Co2SiN3 in Cmc21 | r2SCAN | cell volume per atom 10 Å3/atom
Zr5PdGe2 in Cmcm | r2SCAN | shear modulus 54 GPa | Young's modulus 143 GPa
L21 Ni2TaAl | r2SCAN | bulk modulus B 211 GPa
Ag2ZnSi4H3I3 in P-1 | r2SCAN | cell volume per atom 25 Å3/atom
Hf4TiN5 in R-3m, neutral v_N center | r2SCAN | vacancy-induced Δμ_tot 0.00 Bohr magnetons
WAs2O7 in P1 | r2SCAN+U (remark: the crystal is unstable) | reaction energy for O2 evolution 0.83 eV per molecule
Be2C in Fm-3m | r2SCAN+rVV10 | shear modulus 244 GPa | Young's modulus 526 GPa [observed: Young's modulus = 340 GPa (ceramic, sintered)]
Ga12O17 in P6_3/mmc | r2SCAN | net spin moment 0.0 μB/atom